[r2SCAN + spin-orbit coupling] orthorhombic strontium tellurate (SrTeO₄) (Pbcn), valence-band holes: S at carrier concentration 1e+18 cm⁻³ and T = 900 K = 841 μV K⁻¹, S at carrier concentration 1e+19 cm⁻³ and T = 900 K = 643 μV K⁻¹, S at carrier concentration 1e+20 cm⁻³ and T = 900 K = 444 μV K⁻¹, S at carrier concentration 1e+21 cm⁻³ and T = 900 K = 246 μV K⁻¹